When ordered YTe₀.₅Se₁.₅ in P-4m2, No. 115 is calculated with optPBE-vdW, the average DOS within approximately ±0.4 eV of the Fermi level is 0.179 states/eV per atom and the mixing enthalpy with respect to P4/nmm YTe₂ and P4/nmm YSe₂ is 13.27 meV per atom.